Calculated properties

* amorphous SrTiO3, reaction Sr-O + H2 → Sr-H + H-O of one molecule with one Sr-O bond, at one 2.47 Å bond picked for a low product, with the attacked Sr bonded to 8 O, and the leaving O to 1 Ti and 2 Sr at angles of 102° and 117° to the bond, with the molecule beside it, before it reacts: r2SCAN+rVV10 (remark: a learned potential made the glass; other bonds change too) Sr–O distance (attacked atom to leaving atom) 2.42 Å, d(Sr–H) between the attacked atom and the attacking atom from the molecule 2.44 Å, r(attacking H···transferred H) 0.77 Å, O···H distance (leaving atom to transferred atom) 2.86 Å